Calculated properties

formula & case & method & remark & result \\
\hline
substrate-free HfO2 film 8 cation layers thick, cut parallel to the (101) plane of the non-polar Pbcn crystal & indexed with a = 4.9 Å, b = 5.7 Å, c = 5.2 Å, coverage of 3 H2O per 41 Å² on each surface & one-shot HSE06 on r2SCAN+rVV10 orbitals and geometries & the same calculation in r2SCAN+rVV10 missed its lab check; the bare film is only metastable & mean H2O uptake energy per molecule, relative to the adsorbate-free film (negative if downhill) -1.429 eV \\
antipolar Pbca ZrO2 (001) slab in vacuum (6 cation layers) & 2 O replaced with 2 NH per face per 53 Å² surface unit cell, indices based on a 10.1 × 5.3 × 5.1 Å unit cell & LDA on r2SCAN+rVV10 geometries & not checked against measurements; the bare film is only metastable & E(products) − E(reactants) per O replaced by NH when the bare slab reacts with NH3 and liberates H2O 0.981 eV \\